Calculated properties

Within DD-PBE0 on HSE06 geometries, the Ca<sub>Al</sub>–V<sub>N</sub> complex in wurtzite aluminium nitride in P6<sub>3</sub>mc (charge -1, spin 1/2, about C1 symmetry, nucleus: N with 4 Al at 1.87 to 1.93 Å, 4.84 Å from the atom with the most spin) is found to have an isotropic part of the nitrogen-14 hyperfine tensor of 19.3 MHz, a ¹⁴N anisotropic hyperfine constant b (A∥ = a + 2b) of 1.64 MHz, a ¹⁴N nuclear quadrupole coupling constant of 0.17 MHz and a net spin within the atom's Voronoi cell of 0.041 electrons.